DFT results

Q: What does AM05 give for a neutral Rh-on-Pd antisite in RhPdCuAl in F-43m (32-atom cell, from the pure elements) (remark: doubtful: it includes the strain energy of another functional's geometry)?
A: The formation energy E<sub>f</sub> is 0.41 eV.

Task: estimate the r2SCAN+D4 result for a neutral vacancy on the Ga sublattice (V<sub>Ga</sub>) in RbGaP in C2/m (36-site supercell, all Δμ = 0 relative to the elemental phases).
Answer: formation energy E<sub>f</sub> 2.59 eV

Task: estimate the r2SCAN result for a neutral vacancy on the In sublattice (V<sub>In</sub>) (site 5 of 6) in In<sub>3</sub>PSb<sub>2</sub> in P3m1 (36-site supercell, all Δμ = 0 relative to the elemental phases) (remark: doubtful).
Answer: formation energy E<sub>f</sub> 2.93 eV

Q: What does MACE-MPA-0+D3(BJ) (machine-learned potential) give for a neutral Te interstitial (Te<sub>i</sub>) in Mo<sub>3</sub>S<sub>3</sub>Se<sub>2</sub>Te in P3m1 (36-site supercell, all Δμ = 0 relative to the elemental phases)?
A: The formation energy E<sub>f</sub> is 2.64 eV.

Q: What does MS-PBEl give for a neutral Hg-on-Cd antisite (Hg<sub>Cd</sub>) (next to 3 S and 1 Te) in ordered Cd<sub>0.8</sub>Hg<sub>0.2</sub>S<sub>0.6</sub>Te<sub>0.4</sub> in Cm (30-site supercell, all Δμ = 0 relative to the elemental phases) (remark: doubtful: it includes the strain energy of another functional's geometry)?
A: The formation energy E<sub>f</sub> is 0.88 eV.

Task: estimate the r2SCAN+D4 result for a neutral He interstitial in Cd4Al6O12S in I-43m (46-atom cell, from the pure elements).
Answer: formation energy E<sub>f</sub> 0.33 eV

Q: What does TM give for a neutral vacancy on the Ba sublattice (V<sub>Ba</sub>) in double perovskite Ba<sub>2</sub>LiOsO<sub>6</sub> (40-site supercell, all Δμ = 0 relative to the elemental phases) (remark: doubtful: it includes the strain energy of another functional's geometry)?
A: The formation energy E<sub>f</sub> is 7.11 eV.

Q: What does PBEsol give for a neutral vacancy on the O sublattice (V<sub>O</sub>) (1-fold site) in ScInW<sub>2</sub>O<sub>8</sub> in P-3m1 (36-site supercell, all Δμ = 0 relative to the elemental phases)?
A: The formation energy E<sub>f</sub> is 4.93 eV.